DFT results

Cd4Se3S (I-42m); DFT (r2SCAN); magnetic moment 0.00 Bohr magnetons per atom
Mg4TiO5 (C2/m); r2SCAN+U; enthalpy of formation -2.89 eV per atom
Li14Pt5B10C10 (R-3m); optB88-vdW; enthalpy of formation -0.47 eV per atom
ZnLa3Ba2S4 (I4/mmm); DFT (r2SCAN); enthalpy of formation -1.91 eV per atom